First-principles data

With PET-OMat-S (machine-learned potential), we obtain for the (101) surface of Pd2AgCu3 (space group P4/mmm, No. 123) (11.4 Å thin film) a surface energy of 1.47 J/m2.

Calculations on the (010) surface of Ag2AlF5 (space group Immm, No. 71) (14.0 Å thin film) with SOGGA (remark: doubtful: it includes the strain energy of another functional's geometry) yield a surface energy of 0.50 J/m2.